{"formula": "RhHfSr", "sg": "P4/nmm", "xc": "DFT-r2SCAN", "plasma frequency [eV]": 2.91, "rms band velocity at the Fermi level [×10⁵ m/s]": 3.26, "resistivity–mean free path product (ρλ) [×10⁻¹⁶ Ω m²]": 21.0, "ħω_p,min [eV]": 1.67, "Drude plasma energy (maximum over directions) [eV]": 3.36, "product of bulk resistivity and mean free path (ρ0λ) along the optimal axis [×10⁻¹⁶ Ω m²]": 16.1}
{"formula": "ZnCu2PdSc4", "sg": "R-3m", "xc": "DFT-r2SCAN", "plasma frequency [eV]": 4.52, "rms band velocity at the Fermi level [×10⁵ m/s]": 4.84, "resistivity–mean free path product (ρλ) [×10⁻¹⁶ Ω m²]": 12.0, "ħω_p,min [eV]": 4.18, "Drude plasma energy (maximum over directions) [eV]": 4.68, "product of bulk resistivity and mean free path (ρ0λ) along the optimal axis [×10⁻¹⁶ Ω m²]": 11.3}
{"formula": "Sc2Cu2Sn", "sg": "Cmmm", "xc": "DFT-r2SCAN", "plasma frequency [eV]": 4.20, "rms band velocity at the Fermi level [×10⁵ m/s]": 3.80, "resistivity–mean free path product (ρλ) [×10⁻¹⁶ Ω m²]": 12.3, "ħω_p,min [eV]": 3.01, "Drude plasma energy (maximum over directions) [eV]": 5.68, "product of bulk resistivity and mean free path (ρ0λ) along the optimal axis [×10⁻¹⁶ Ω m²]": 7.89}
{"formula": "La2MgZn4Si3", "sg": "P-4m2", "xc": "DFT-r2SCAN", "plasma frequency [eV]": 2.64, "rms band velocity at the Fermi level [×10⁵ m/s]": 5.07, "resistivity–mean free path product (ρλ) [×10⁻¹⁶ Ω m²]": 38.4, "ħω_p,min [eV]": 2.26, "Drude plasma energy (maximum over directions) [eV]": 2.81, "product of bulk resistivity and mean free path (ρ0λ) along the optimal axis [×10⁻¹⁶ Ω m²]": 35.2}
{"formula": "NiV4GeC2", "sg": "P-6m2", "xc": "DFT-r2SCAN", "plasma frequency [eV]": 3.27, "rms band velocity at the Fermi level [×10⁵ m/s]": 3.10, "resistivity–mean free path product (ρλ) [×10⁻¹⁶ Ω m²]": 14.9, "ħω_p,min [eV]": 1.87, "Drude plasma energy (maximum over directions) [eV]": 3.79, "product of bulk resistivity and mean free path (ρ0λ) along the optimal axis [×10⁻¹⁶ Ω m²]": 11.3}
{"formula": "Ag2PdSc", "sg": "Pmmn", "xc": "DFT-r2SCAN", "plasma frequency [eV]": 4.67, "rms band velocity at the Fermi level [×10⁵ m/s]": 5.88, "resistivity–mean free path product (ρλ) [×10⁻¹⁶ Ω m²]": 14.5, "ħω_p,min [eV]": 3.90, "Drude plasma energy (maximum over directions) [eV]": 5.13, "product of bulk resistivity and mean free path (ρ0λ) along the optimal axis [×10⁻¹⁶ Ω m²]": 12.1}
{"formula": "CuNi4Zr", "sg": "F-43m", "xc": "DFT-r2SCAN", "plasma frequency [eV]": 3.81, "rms band velocity at the Fermi level [×10⁵ m/s]": 3.44, "resistivity–mean free path product (ρλ) [×10⁻¹⁶ Ω m²]": 11.9}
{"formula": "Zr5O2N", "sg": "C2/c", "xc": "DFT-r2SCAN", "plasma frequency [eV]": 1.90, "rms band velocity at the Fermi level [×10⁵ m/s]": 2.22, "resistivity–mean free path product (ρλ) [×10⁻¹⁶ Ω m²]": 32.3, "ħω_p,min [eV]": 1.43, "Drude plasma energy (maximum over directions) [eV]": 2.34, "product of bulk resistivity and mean free path (ρ0λ) along the optimal axis [×10⁻¹⁶ Ω m²]": 22.2}